Formula & Symmetry & Case & Theory & Remark & Result \\
\hline
diamond cubic Si & Fd-3m & Au on Si's site next to interstitial Li, net spin 1 μB at charge -1 and 0 μB at charge -2 & DFT-r2SCAN & one charge would lose its carrier to a band; from an extrapolated curve; such barriers missed their lab check, and real ones can be far lower & classical barrier for electron capture at charge state -1 (configuration-coordinate diagram) 0.18 eV \\
SnSSe (S-Sn-Se from the bottom) on PtSe2 bilayer as its top layer slides from the AbC AbC into the AbC BcA stacking & - & stacking order: bottom → top, anions: uppercase, in-plane lattices: strained to match & rev-vdW-DF2 & not checked against measurements; sensitive to the choice of valence shells & binding energy between the layers in AbC AbC stacking 20.39 meV Å⁻²; energy barrier for sliding out of AbC AbC stacking 34.78 meV per unit cell; Eb per area for sliding from AbC AbC stacking order 2.880 meV Å⁻²; interlayer slip barrier from AbC BcA stacking 20.84 meV per unit cell; max. interlayer shear stress τ_max leaving AbC AbC stacking order 674 MPa \\
C & Fd-3m & Mg on C's site next to a vacancy of C, charge +1, spin 3/2, about C2h symmetry, nucleus: C with 4 C at 1.53 to 1.54 Å, 2.41 Å from the atom with the most spin, mean of 4 alike & r2SCAN on HSE06 geometries & a state with opposed spins is lower; the ground state is unsure & spin-up minus spin-down electron count in the atom's Voronoi cell 0.038 electrons \\
Ta2N & P-31m & V_N–C complex, minimum-energy N site, C bound to 6 Ta, vacancy formation energy included, C source diamond, removed N relative to the element & DFT-r2SCAN & not checked against measurements & solution energy without ZPE correction 0.75 eV \\
(100) facet of AgCl & - & reaction Ag(py)* + Cl* → Ag vacancy + AgCl(py)(g) (py = pyridine) at a top Ag atom (originally bonded to 4 Cl), 1.81 nm² surface cell & HSE06-D3(BJ)//r2SCAN+rVV10 & not checked against measurements; the whole slab distorted, so it may not be the real surface & E_des of the etch product 2.34 eV \\
Pd_Ni in NiSi2(111) (Si-terminated, site depth 3.8 Å) & - & - & rev-vdW-DF2 & this method missed its lab check on pure metals & Pd-on-Ni substitutional formation energy E_form with chemical potentials from the elemental solids (Ni ferromagnetic) 0.64 eV \\
(10-10) face of GaN with one F adsorbed on each topmost Ga site and one H on each topmost N site & - & etch step *GaF + *N + HF(g) + HF(g) → *GaF-F + *N-H + HF(g) (HF splitting its H-F bond over GaF and N, with a second HF as the proton's relay), 0.99 nm² surface cell & r2SCAN+rVV10 & - & length of the new gallium–fluorine bond in the reaction product 1.78 Å; length of the new nitrogen–hydrogen bond in the reaction product 1.01 Å \\
alpha-quartz SiO2 & - & Ga_Si-Mg_Si associate, charge 0, spin 1/2, about C1 symmetry, nucleus: Si with 4 O at 1.58 to 1.72 Å, 2.42 Å from the atom with the most spin & r2SCAN on HSE06 geometries & - & spin-up minus spin-down electron count in the atom's Voronoi cell 0.002 electrons \\
4-atom cobalt cluster supported on β-Si3N4(10-10) bearing 4.5 NH2 and 4.5 NH per square nanometre & - & unreacted adsorbed state & rev-vdW-DF2 & the same calculation in r2SCAN+rVV10 missed its lab check; may include a change of the surface itself; an atom lies within the surface; the flat form isn't level & energy change on going from the flat-lying to the heaped or upright form 0.02 eV \\
H-covered Si0.25Ge0.75(001)-2×1, strained to the lattice of Si (−3.0%) & - & reaction H* + H* → H2(g) (recombinative desorption) at neighbouring atoms of two dimers in one row (Si-H and Si-H), 2.36 nm² supercell & transition-state theory on RPBE//r2SCAN+rVV10 & r2SCAN+rVV10 missed its lab check on barriers; its electronic state is in doubt; one random arrangement of the alloy & decimal log of the per-second rate constant for surmounting the reaction barrier at 300 °C -4.5; decimal log of the per-second rate constant for surmounting the reaction barrier at 400 °C -1.6; decimal log of the per-second rate constant for surmounting the reaction barrier at 500 °C 0.5 \\
the reaction Rh(C2H4)2(acac)* + O* → Rh(CH3C(O)CHC(CH2)O)(C2H4)2* + OH* on Rh(111) precovered with 7.6 O per nm² & - & 1.57 nm² cell, acac: acetylacetonate & r2SCAN+rVV10//rev-vdW-DF2 & the same calculation in rev-vdW-DF2 missed its lab check on clean surfaces' barriers; the layer has a lower arrangement that the search missed; the layer rearranges into a higher form than its reference, and a lower one may exist; the search may have missed a lower arrangement of the layer; the slab's lower magnetic state isn't used & reaction barrier referenced to the separately adsorbed reactants 0.89 eV \\
an As vacancy with added H near the interface of Al2O3 on As-terminated In0.5Ga0.5As(001) & - & 1.1 Å into the In0.5Ga0.5As from interface 1, the upper As-terminated (001) face of In0.5Ga0.5As against Al2O3 & DFT-r2SCAN & one site in one model; one charge is only metastable; the same calculation in HSE06 missed its lab check & (+2/+1) charge transition level above the VBM of In0.5Ga0.5As 0.49 eV \\
amorphous gallium-zinc oxide (1:1 Ga:Zn) & - & O atom (bonded to 2 Ga and 1 Zn; 2.46 Å from the defect) at interstitial H (charge +1; as a hydroxyl; nearest metals Zn at 2.4 Å, Zn at 2.4 Å, Zn at 2.4 Å, Zn at 2.7 Å and Ga at 2.7 Å) & LAK on r2SCAN geometries & such values missed their lab check; a learned potential made the glass & NQCC C_Q for ¹⁷O 4.69 MHz \\
NH3-mediated Ge–Si bond hydrolysis in GeH(OH)2–SiH3 (SiGe cluster model) in water & - & 3 extra explicit H2O, [etchant] = 1 M, associative pathway & LC-ωPBE-D3(BJ)/SMD//B3LYP-D4 & this method missed its lab check & Gibbs free energy of the reactant complex relative to the separated reactants at 25 °C 14.7 kJ/mol; relative Gibbs energy of intermediate 1 (adduct, 25 °C, separated reactants = 0) 52.9 kJ/mol; G(TS2) − G(separated reactants) for the Ge–Si bond-breaking step at 25 °C 131.9 kJ/mol; second-intermediate free energy referenced to the free reactants (bond broken, entering group bonded to the centre, 25 °C) 117.0 kJ/mol; ΔG‡ for H transfer via TS3 measured from the separated reactants at 25 °C 124.3 kJ/mol; product-complex free energy at 25 °C, referenced to the free reactants -1.7 kJ/mol \\
amorphous indium-gallium oxide (1:2 In:Ga) & - & H atom (of a hydroxyl; nearest O at 1.013 and 1.65 Å; its O has Ga at 1.85 Å (which has 4 O), In at 2.35 Å (6 O), In at 2.49 Å (6 O)) at interstitial H (charge +1; as a hydroxyl; nearest metals Ga at 2.4 Å, In at 2.8 Å, Ga at 2.8 Å, In at 3.0 Å and Ga at 3.1 Å) & DFT-r2SCAN & such values missed their lab check, which had only other elements; a learned potential made the glass & NQCC C_Q for ²H 0.169 MHz; asymmetry parameter of the nuclear quadrupole interaction 0.05 \\
alpha-Al2O3 & - & point defect Nb_Al, charge -1, spin 3/2, about C3 symmetry, nucleus: Al with 6 O at 1.84 to 2.01 Å, 3.52 Å from the atom with the most spin, mean of 3 alike & r2SCAN on HSE06 geometries & the isotropic part lacks core polarization & isotropic hyperfine parameter a for ²⁷Al 7.52 MHz; ²⁷Al dipolar hyperfine coupling b (A∥ = a_iso + 2b) 0.67 MHz \\
pristine (10-10) surface of wurtzite ZnO & - & ordered monolayer of the phosphonic acid C11H25O4P (R-PO(OH)2 → RPO3H* + H*, R = 11-hydroxyundecyl, H* on a surface anion), Γ = 2.98 molecules nm⁻², 1/cell & rev-vdW-DF2 & this kind of calculation missed its lab check; such tilts were far too large & tilt angle of the tails relative to the surface normal 55 degrees \\
clean CoSi2(111) with the surface stacking sequence Si/Co/Si & - & Hf atom (bonded to 3 N and C, and to 3 Co and Si of the surface) of intact adsorbed HfCp(NMe2)3, areal coverage of 0.91 per square nanometer & r2SCAN ΔSCF on r2SCAN+rVV10 geometries & not checked against measurements; partly dissociated, with a bond stretched by over 18%; less sure for a transition metal in a compound & core-level Hf 4f7/2 binding-energy shift (relative to Hf bonded to 3 N and 5 C in gaseous HfCp(NMe2)3, after adding the adsorbate-free surface's work function) 0.77 eV; initial-state part of the Hf 4f7/2 shift (relative to Hf bonded to 3 N and 5 C in gaseous HfCp(NMe2)3, after adding the adsorbate-free surface's work function) 3.17 eV; final-state (screening) part of the Hf 4f7/2 shift (relative to Hf bonded to 3 N and 5 C in gaseous HfCp(NMe2)3, after adding the adsorbate-free surface's work function) -2.40 eV \\
pristine RuAl(110) & - & ordered monolayer of the thiol C11H24S (R-SH → RS* + ½ H2, R = undecyl), Γ = 3.99 molecules nm⁻², 1/cell & rev-vdW-DF2 & r2SCAN+rVV10's magnetism here may be an artefact & number of gauche dihedrals in the tail chains 0 per cell; mean number of surface anchoring bonds 2 per molecule; average length of the bonds between the molecule's sulfur and surface ruthenium 2.33 Å \\
WSe2 monolayer on a polar CuBiP2Se6 monolayer & - & 2×2-on-1×1 interface, polar layer strained to the common lattice, with both its dipole and its Cu side facing away from WSe2 & HSE06 on r2SCAN+rVV10 geometries & not checked against measurements & VBM vs. top-side vacuum level at K (supercell, folded BZ) -5.488 eV; projected weight of the highest-energy valence band state on layer 1 from the bottom 0.00 %; projected weight of the highest-energy valence band state on layer 2 from the bottom 100 %; vacuum-aligned CBM (top-surface vacuum, supercell Γ) -4.136 eV; projected weight of the lowest-energy conduction band state on layer 1 from the bottom 99 %; projected weight of the lowest-energy conduction band state on layer 2 from the bottom 1 % \\
the aqueous cleavage of the Si-Sn bond of SiH2(OH)-SnH3 (a cluster model of SiGeSn) by HF2⁻ & - & 3 further explicit waters, etchant at 1 mol/L, associative path & PBE0-D3(BJ)/SMD//B3LYP-D4 & this method missed its lab check; rough, as its top isn't a saddle & activation free energy at 25 °C (largest rise from the reactants or any earlier minimum) 51.0 kJ/mol; log10 of the per-bond transition state theory rate in s⁻¹ at 25 °C in 1 M etchant 3.9 \\
wurtzite AlN & P63mc & Ca on Al's site next to a vacancy of N, net spin 0 μB at charge +2 and 1 μB at charge +1 & DD-r2SCAN & such values missed their lab check & photoluminescence linewidth at 0 K for recombination of a conduction-band electron with the defect in charge state +2 0.57 eV; luminescence band width at 0 K for capture of a hole by the defect with charge +1 0.54 eV \\
amorphous indium-gallium oxide (3:1 In:Ga) & - & O atom (bonded to 4 In; 3.89 Å from the defect) at interstitial H (charge -1; as a hydroxyl; nearest metals Ga at 2.3 Å, In at 2.7 Å, In at 2.8 Å, In at 2.9 Å and In at 3.1 Å) & LAK on r2SCAN geometries & such values missed their lab check; a learned potential made the glass; metals trap two of the electrons, and in HSE06 such forms are almost never as stable as charge +1; includes a lasting rearrangement of the glass & NQCC C_Q for ¹⁷O 1.63 MHz \\
amorphous In-Ga-Zn oxide (In:Ga:Zn = 1:1:2) & - & H atom (of a hydroxyl; nearest O at 0.979 and 2.00 Å; its O has Ga at 2.07 Å (which has 5 O), In at 2.12 Å (4 O)) at interstitial H (charge +1; as a hydroxyl; nearest metals Ga at 2.5 Å, In at 2.6 Å, In at 2.7 Å, Ga at 2.9 Å and Zn at 3.0 Å) & LAK on r2SCAN geometries & such values missed their lab check, which had only other elements; a learned potential made the glass & NQCC C_Q for ²H 0.255 MHz; asymmetry parameter of the nuclear quadrupole interaction 0.07 \\
bixbyite In2O3 & - & point defect Ir_In, indium site having 6 oxygen neighbours, mean distance 2.18 Å, excess of spin-up over spin-down worth 3 μB at charge +3 and 2 μB at charge +2 & DD-r2SCAN & from an extrapolated curve; such barriers missed their lab check, and real ones can be far lower & classical barrier for electron capture at charge state +3 (configuration-coordinate diagram) 1.78 eV \\
amorphous Ga-Zn oxide (Ga:Zn = 5:1) & - & Ga atom (neighbours O at 1.85, 1.86 and 1.89 Å; H at 2.10 Å; nearest metal Ga at 2.70 Å; 1.72 Å from the defect) with the most spin in its sphere at an O vacancy holding one H (charge 0; as H on metal; the missing O was bonded to 3 Ga; nearest metals Ga at 1.6 Å, Ga at 1.7 Å, Ga at 2.3 Å, Ga at 3.3 Å and Ga at 3.4 Å) & LAK on r2SCAN geometries & not checked against measurements; a learned potential made the glass; the isotropic part lacks core polarization; this form is never the stable one in HSE06 & ⁶⁹Ga Fermi-contact hyperfine constant 2659 MHz; ⁶⁹Ga principal HFCC (smallest in magnitude) 2590 MHz; ⁶⁹Ga HFC tensor principal value of intermediate magnitude 2592 MHz; principal value of A(⁶⁹Ga) with the largest magnitude 2795 MHz \\
bond scission of adsorbed CH2C(CH2)NCHCHN that gives CH2C(CH2)N* and CHCHN* on the Al-terminated (100) surface of NiAl & - & - & harmonic transition-state theory on optB88-vdW//rev-vdW-DF2 & the same calculation in rev-vdW-DF2 missed its lab check on barriers & base-10 logarithm of the forward reaction rate constant in s⁻¹ at 200 °C 2.0; base-10 logarithm of the forward reaction rate constant in s⁻¹ at 300 °C 4.1; base-10 logarithm of the forward reaction rate constant in s⁻¹ at 400 °C 5.5; log10 of the backward rate constant in site⁻¹ s⁻¹ at 300 °C and unit coverages -11.2 \\
O_i near the Al2O3/GaN(0001) interface & - & 3.2 Å into the GaN from interface 1, the Ga face, (0001), of GaN against Al2O3, bonded to 4 Ga at charge +2, bonded to 2 Ga + 1 N at charge 0 & DFT-r2SCAN & one site in one model; shallow levels aren't counted; includes a wider rearrangement of the stack; the defect moves or rebonds away from this site & thermodynamically stable charge state for EF at the GaN valence band maximum 2 e; equilibrium charge state with EF at the conduction band edge of GaN 0.00 e \\
the aqueous oxidation of the Si-Si bond of SiF-Si across the dimer of a nine-atom cage cut from Si(100) and capped with H (a cluster model of silicon) by HO2⁻ & - & 3 further explicit waters, etchant at 1 mol/L, multistep oxidation & B3LYP-D4/C-PCM & this method missed its lab check; rough, as its top isn't a saddle & free-energy increase ΔG at 25 °C between the two states identified by ωB97M-V as setting the barrier 30.5 kJ/mol \\
amorphous 3:1:1 indium-gallium-zinc oxide & - & O atom (neighbours Ga at 1.85 Å (which has 4 O), In at 2.07 Å (6 O), In at 2.14 Å (6 O)), non-defective cell, melt-quench realization 5 & r2SCAN ΔSCF & not checked against measurements; a learned potential made the glass & O 1s core-level shift (CLS) from the mean O binding energy in the pristine film 0.32 eV \\
near-interfacial N-vacancy defect in a stack of hexagonal BN on single-layer WSe2 & - & 5.1 Å into the h-BN from interface 1, at a site bonded to 3 B & HISS & one site in one model; shallow levels aren't counted; includes a wider rearrangement of the stack & stable charge state across the band gap of monolayer WSe2 1 e \\
Ge4SeS3 & P-1 & Ir on Ge's site, an ordered alloy, on the 2i site with 2 S + 1 Se neighbours at a mean 2.48 Å, with the pure elements as reservoirs & r2SCAN+rVV10 with HSE06 band edges & not checked against measurements & formation energy for EF in the middle of the band gap 0.89 eV; thermodynamically stable charge state at EF = E_VBM + Eg/2 -1 e \\